Computed values

## Cs2Zn3S4 (001) surface [No. 72]
r²SCAN results
ionization potential: 2.65 eV

## AgGa2AsSe2 (001) surface [No. 119]
r2SCAN+rVV10 results
ionization potential: 4.99 eV

## ThTiO4 (001) surface [No. 88]
r²SCAN results
ionization potential: 7.05 eV

## double perovskite Cs2AgAsCl6 (111) surface
r2SCAN+rVV10 results
ionization potential: 5.16 eV

## SrMgCrF7 (12-1) surface [No. 14]
r2SCAN+U results
ionization potential: 7.36 eV

## zircon-type LuVO4 [I41/amd], (100) surface
r2SCAN+rVV10 results
ionization potential: 7.69 eV

## MgO (100) surface [No. 225]
r²SCAN results
ionization potential: 5.44 eV
expt.: ionisation energy = 6.7 eV (rock-salt, (100) face)

## TiSnO4 (010) surface [No. 65]
r2SCAN+rVV10 results
ionization potential: 7.48 eV

## LiSO3Cl (001) surface [No. 12]
r²SCAN results
ionization potential: 8.06 eV

## ordered Mg0.5Hg0.5Se0.5S0.5 (11-20) surface [No. 156]
r2SCAN+rVV10 results
ionization potential: 5.73 eV

## CaH2P2O7 (112) surface [No. 15]
r2SCAN+rVV10 results
ionization potential: 7.75 eV

## BaZnGeSe4 [Ama2], (110) surface
r²SCAN results
ionization potential: 5.80 eV